trigonal Li2 Pb1 S2 (space group P-3m1), Cl(S) defect / derived from HSE06, and from the study of a defect (r2SCAN, against HSE06's band edges, with one trapped carrier's self-interaction removed) / formation energy of the ionized donor at the CBM 1.76 eV